Calculated properties

Calculations on AlGd in Pbcm with r2SCAN meta-GGA (remark: the magnetic order is undecided) yield a magnetic moment of 3.83 Bohr magnetons per atom. With r²SCAN+rVV10, we obtain for CuZnAlTe3 in Cm a density of 5.44 g cm⁻³, an energy relative to competing phases of 10 meV atom⁻¹ and an atomisation energy per atom of 3.28 eV atom⁻¹. Calculations on B<sub>3</sub>KMgO<sub>6</sub> in C222<sub>1</sub> with r2SCAN meta-GGA yield a computed band gap of 5.07 eV. With r2SCAN meta-GGA, we obtain for Os<sub>2</sub>P<sub>2</sub>Th in P3<sub>2</sub>21 a modulus of elasticity in shear of 72 GPa and a Young's modulus of 193 GPa.